DFT results

wurtzite GaN with Si on 12.5% of the cation sites and compensating vacancies on 4.17% of the cation sites, stress-free, one quasi-random Ga40Si6N48 cell by LDA (remark: not checked against measurements) => electromechanical coupling kt² 2.0 %
the gas-phase dissociative electron attachment e⁻ + AlH(tBu) → AlH + tBu⁻ by CCSD(T)//ωB97X-D3(BJ) (remark: not checked against measurements) => thermochemical threshold energy at 0 K 1.42 eV
α-cristobalite SiO2(101) with 4.9 single silanols per nm², reaction O-Ru(C5H5)(CO)2* + H2O → O-Ru(OH)(CO)2* + CpH (co-reactant's ligand exchange; following O-H* + RuCpEt(CO)2 → O-Ru(C5H5)(CO)2* + C2H6; the grafted Ru is bonded to one O of the surface), 1.63 nm² cell by r2SCAN+rVV10 (remark: not checked against measurements) => adsorption energy before reaction (negative if bound) -0.74 eV, reaction energy (from the separated reactants to the separated products) 2.39 eV, reaction energy (from the separated reactants to the separated products, at the best site found) 1.51 eV, reaction energy (from the separated reactants to the adsorbed products, before desorption) 0.56 eV, desorption energy of the gaseous product 1.83 eV
a-InGaZnO (In:Ga:Zn = 1:1:2), O atom (bonded to 1 In, 1 Ga and 2 Zn; 3.96 Å from the defect) at interstitial H (charge +1; as a hydroxyl; nearest metals In at 2.5 Å, In at 2.6 Å, Zn at 2.7 Å, In at 2.8 Å and Zn at 2.8 Å) by r²SCAN (remark: such values missed their lab check; a learned potential made the glass) => quadrupole coupling C_Q of ¹⁷O 2.65 MHz, field-gradient asymmetry η 0.71
gaseous WF5 by PBE0-D3(BJ) => dipole moment 0.73 D, HOMO energy -6.92 eV, calculated HOMO-LUMO gap 3.11 eV, zero-point energy 27.9 kJ/mol, standard entropy at 298 K 373 J/(mol K), harmonic wavenumber of the strongest infrared band 663 cm-1
TiN (100), bare, reaction WCl5 → WCl4* + Cl* at a full inhibitor layer of bis(dimethylamino)dimethylsilane (bound by SiMe2(NMe2)2 → SiC4H12N* + C2H6N*; 1.1 per nm²), less one molecule per cell,, surface cell area 1.78 nm², p = 10 Pa by transition-state theory on rev-vdW-DF2//r2SCAN+rVV10 (remark: not checked against measurements; its electronic state is in doubt; the product can fall back, so it assumes a further step that takes 1 s; with estimated vibrations) => log10 of the net rate per site in s⁻¹, ignoring competing reactions (250 °C) 0.6, log10 of the net rate per site in s⁻¹, ignoring competing reactions (400 °C) 0.6, log10 of the net rate per site in s⁻¹, ignoring competing reactions (550 °C) 0.7
Cl-for-Al substitution at the Σ3 (112)[1-10] STGB of L1_2 Al3Sc, A = 1.64 nm² per solute by RPBE (remark: not checked against measurements) => segregation energy from a substitutional site in bulk Al3Sc (negative if bound) (most stable site) -1.22 eV
dissociation of gaseous NiCl(NH₂)⁻ into NiCl and NH₂⁻ by ωB97M-V//ωB97X-D3(BJ) (remark: not checked against measurements; an electronic state is unsure) => dissociation energy at 0 K 4.39 eV
reaction Ir(Cp)* + H* → Ir* + CpH* on Al/Ir-terminated IrAl(110) by r2SCAN+rVV10//rev-vdW-DF2 (remark: this method puts whole depositions too far uphill) => reaction energy (each species adsorbed separately) 0.90 eV
the gas-phase reaction InBr3(OMe2) → InBr3 + Me2O by a collision-limit estimate on PBE0-D3(BJ) (remark: not checked against measurements) => log10 of an upper bound on the high-pressure rate constant in s⁻¹ (200 °C) 8.4, log10 of an upper bound on the high-pressure rate constant in s⁻¹ (300 °C) 10.1, log10 of an upper bound on the high-pressure rate constant in s⁻¹ (400 °C) 11.2
cyclo[CCH2CH2CHCHCH2CHCH] adsorbed on Rh(211) by r2SCAN+rVV10//rev-vdW-DF2 (remark: the same calculation in rev-vdW-DF2 missed its lab check; the slab's lower magnetic state isn't used) => formation energy (against CH4(g) and H2(g)) 6.58 eV
HfO₂:Ce (Pca2₁, Ce on 6.25% of cation sites), (001) film biaxially strained by 0%, one Hf₃₀Ce₂O₆₄ SQS, P reversal in 32 f.u., lowest path found, path unconstrained by HSE06 on r2SCAN+rVV10 geometries => calculated band gap (at the transition state) 4.00 eV